Simulation summary

We ran r2SCAN on perovskite-type ScRh3B and found that its density is 8.84 g/cm³, its cohesive energy is 6.11 eV/atom and its states at Fermi level is 0.68 per eV per atom.

When RbAuO (I4/mmm) is calculated with r2SCAN, the formation energy is -0.94 eV per atom.

We ran HSE06 under pressure (with r2SCAN's cells and pressures) on orthorhombic KAsO2 (Ibam) and found that its least direct HSE06 gap's slope with the logarithm of the volume is 2.21 eV.

When Ni3Fe3Se5S3 (Cm) is calculated with r2SCAN, the largest atomic moment is 3.42 μB, the magnetisation is 0.01 T, the size of the spin polarisation at Fermi level is 68 % and the lead of parallel spins over the best other order is -63.9 meV per magnetic atom.